First-principles data

Q: What does PBE give for Pb₃Se₂Te [Immm] (-0.8% uniaxial strain along [010])?
A: The lattice constant a is 4.476 Å, the lattice constant b is 6.308 Å, the lattice constant c is 13.45 Å, the density is 7.936 g/cm³, the mean distance to the nearest neighbour is 3.116 Å and the shortest distance from Pb to its first shell of neighbours is 3.100 Å.

Task: estimate the MACE-MPA-0 (machine-learned potential) result for cubic CsPbF3 [Pm-3m] (-1% uniaxial strain along [111]).
Answer: energy relative to the unstrained cell 0.230 meV/atom and uniaxial stress, positive in tension -0.316 GPa

Q: What does PBEsol give for NbCo3 [Pm-3m] (on the lattice of NbZn3)?
A: The net magnetic moment is 0.4 μB/atom.
In experiments on unstrained NbCo3 (C15, Fd-3m), the saturation moment per atom is 0.128 μB.

Task: estimate the B3LYP result for SrY₂Si₂ [P4mm] (-2% uniaxial strain along [001]) (remark: doubtful: the step to a band edge, which was taken from another method's bands, may not hold here).
Answer: calculated band gap 0.9 eV

Task: estimate the PBEsol result for HfZrC2 [R-3m] (-3.6% biaxial strain in the (0001) plane).
Answer: lattice constant a 3.162 Å, lattice constant c 16.41 Å, density 10.30 g/cm³, mean distance to the nearest neighbour 2.275 Å, shortest distance from Hf to its first shell of neighbours 2.269 Å and longest distance from Hf to its first shell of neighbours 2.269 Å

Task: estimate the r²SCAN result for Mn₃Fe₄CdO₁₂ [C2/m].
Answer: largest spin moment on one atom 3.960 μB

Q: What does r²SCAN give for Sc₂O₃ [C2/m] (at 4 GPa)?
A: The enthalpy relative to the R-3c structure is 53.60 meV/atom.

Task: estimate the MS2 result for Ga₃N₂Sb [P3m1] (remark: doubtful: the k-mesh, or the interpolation on it, may be too coarse).
Answer: density of states within about 0.2 eV of the Fermi level 0.182 states/eV per atom

Q: What does LDA give for ZrTaC2 [P4/mmm] (+0.8% biaxial strain in the (001) plane)?
A: The density of states within about 0.2 eV of the Fermi level is 0.293 states/eV per atom and the mean Fermi velocity is 7.401 10⁵ m/s.

Q: What does PBE+D3(BJ) give for BaO [P4/nmm]?
A: The mean electron effective mass is 0.43 m_e.
Measurements on BaO (phase not stated) find an electron mass of 0.59 m_e (600 K, Hall mobility).

Task: estimate the PBEsol result for GaAlNP [R3m] (at 2.5 GPa).
Answer: volume 15 Å³/atom

Q: What does PBE+D3(BJ) give for InB7N8 [Imm2]?
A: The volume is 10 Å³/atom.